{"compound": "orthorhombic NaMnO₂", "method": "r²SCAN+U", "bulk over shear modulus": 1.48, "longitudinal sound speed [km/s]": 6.85, "transverse sound speed [km/s]": 4.08, "mean sound speed [km/s]": 4.52, "Debye temperature [K]": 609, "minimum lattice thermal conductivity [W/(m K)]": 1.7}
{"compound": "PtCd intermetallic", "space_group": "P4/mmm", "method": "r²SCAN", "electrons per atom (filled shells, Pt 5d)": 9.4, "band centre from the Fermi level (filled shells, Pt 5d) [eV]": -2.82, "electrons per atom (filled shells, Cd 4d)": 10, "band centre from the Fermi level (filled shells, Cd 4d) [eV]": -9.01}
{"compound": "Ir₂PdZn₈ intermetallic", "space_group": "Immm", "method": "r²SCAN", "electrons per atom (filled shells, Ir 5d)": 8.7, "band centre from the Fermi level (filled shells, Ir 5d) [eV]": -2.56, "electrons per atom (filled shells, Pd 4d)": 9.6, "band centre from the Fermi level (filled shells, Pd 4d) [eV]": -3.56, "electrons per atom (filled shells, Zn 3d)": 10, "band centre from the Fermi level (filled shells, Zn 3d) [eV]": -7.49}
{"compound": "Sn₂PoS₆", "space_group": "P3̄1m", "method": "r²SCAN+rVV10", "quadrupole coupling size (S) [MHz]": 7.70, "highest NQR line (S) [MHz]": 3.99}
{"compound": "barium gallium nitride Ba₃Ga₂N₄", "space_group": "C2/c", "method": "r²SCAN", "elastic constant (C46) [GPa]": 8.4}
{"compound": "BaSrCuO3", "space_group": "C2/m", "method": "r²SCAN+U", "energy above hull [meV/atom]": 7, "density [g/cm³]": 5.92}
{"compound": "potassium palladium fluoride KPd₂F₅", "space_group": "Pnma", "method": "r²SCAN", "largest spin moment within a sphere [μB]": 1.37, "mean spin splitting in the top 1 eV of filled states [eV]": 0.016, "mean spin splitting in the bottom 1 eV of empty states [eV]": 0.031, "best other order less best altermagnet [meV per magnetic atom]": 1.6}
{"compound": "yttrium americium vanadium oxide Y₃AmV₄O₁₆", "space_group": "C222", "method": "r²SCAN", "electron mass (along a) [m_e]": 26, "electron mass (along b) [m_e]": 31}